First-principles data

| compound | space group | case | method | lowest optical-branch frequency at the BZ center (negative for an imaginary mode) [cm^-1] |
|---|---|---|---|---|
| Al2AsSb | R3m | -4.5% uniaxial strain along [0001], other dimensions held | GGA-PBEsol | 46.47 |
| rhombohedral perovskite potassium niobate | - | -0.8% isotropic strain within the (0001) plane | DFT-LDA | 129.3 |
| bismuth sulfide | R3̄m, no. 166 | - | r2SCAN+D3(BJ) | 41.32 |
| Ga2AlAs3 | Imm2 | - | r2SCAN meta-GGA | 82.67 |